formula & space group & system & method & remark & result \\
\hline
AuSn2In & I-4m2, tetragonal & - & DFT-PBEsol & - & ρλ perpendicular to the c-axis 10.55 10⁻¹⁶ Ω m²; c-axis resistivity–mean free path product 7.899 10⁻¹⁶ Ω m² \\
YScCu2 & P4/mmm, tetragonal & - & DFT-r2SCAN & - & lattice parameter a 3.351 angstrom; length of lattice vector c 6.699 angstrom; crystal density 5.759 g cm⁻³; average nearest-neighbour interatomic distance 2.842 angstrom \\
KNa2H2F & Amm2, orthorhombic & - & DD-r2SCANH & - & theoretical band gap E_g 6.7 eV \\
SrMg3SnN4 & Cm, monoclinic & ε_biax = +1.5% in the (001) plane & DFT-PBEsol & without LO-TO splitting & maximum zone-center phonon frequency (no LO-TO splitting) 698 1/cm \\
ordered K0.75Rb0.25Br & Cmmm, orthorhombic & - & SCAN+rVV10 & - & theoretical E_g (direct) 4.871 eV \\
B4AsP3 & P-43m, cubic & - & GFN1-xTB (tight binding) & - & conduction-band effective mass 0.44 m₀ \\
NbRh5 & Cmmm, orthorhombic & ε_biax = +1.2% in the (001) plane & PET-OMAD-S (machine-learned potential) & without LO-TO splitting & maximum zone-center phonon frequency (no LO-TO splitting) 232 1/cm \\
ordered Rb2Se0.5Te0.5 & R-3m, rhombohedral & - & DFT (LDA) & - & average high-frequency dielectric constant 3.544; static refractive index n(0) averaged over directions 1.883; refractive index difference n_e − n_o 0.002; lowest optical-branch frequency at the BZ center (negative for an imaginary mode) 34.19 1/cm \\
CaLa2YRu & P4/mmm, tetragonal & at the lattice parameters of SrLa2YRu & DFT-HSE06 & - & theoretical band gap E_g 0.0 eV \\
SbInF6 & R-3, rhombohedral & - & DFT-PBEsol & - & cell volume per atom 18 Å³/atom \\
Sn2SeS3 & R-3m & +2.4% biaxial strain in the (0001) plane & DFT-r2SCAN & - & lattice parameter a 7.705 angstrom; length of lattice vector c 17.84 angstrom; crystal density 4.481 g cm⁻³; average nearest-neighbour interatomic distance 2.613 angstrom; smallest first-neighbour distance of tin 2.583 angstrom; longest Sn–neighbour distance in the first coordination sphere 2.730 angstrom \\
Ti3SnH & Pm-3m, cubic & - & DFT-r2SCAN & - & heat of formation -0.5 eV/atom \\
ScZn3 & P63/mmc & - & DFT-PBEsol & - & electrical resistivity at 300 K 22 uOhm cm \\
Ir7Cu & Fm-3m, cubic & - & DFT-PBEsol & doubtful & density of states within about 0.2 eV of the Fermi energy 1.335 states/eV per atom \\
ScPt2Zn & P4/mmm, tetragonal & - & DFT-PBEsol & without LO-TO splitting & maximum zone-center phonon frequency (no LO-TO splitting) 296 1/cm \\
CuAgGaAlO4 & I-4, tetragonal & - & DFT-HSE06 & doubtful & theoretical band gap E_g 1.2 eV \\